With hybrid DFT (HSE06), we obtain for the (11-20) surface of PbSnSSe (R3m) (6.3 Å film) (remark: doubtful: the cells may differ in a second way, such as a distortion that only some of them made, so their differences needn't come from the stated change) a computed lowest direct bandgap of 1.093 eV. Calculations on a freestanding sheet of orthorhombic Bi$_2$Te$_3$ (bismuth telluride) (Pnma, #62) (1 layer) with r2SCAN+D3(BJ) yield a cleavage energy of 0.31 J/m^2.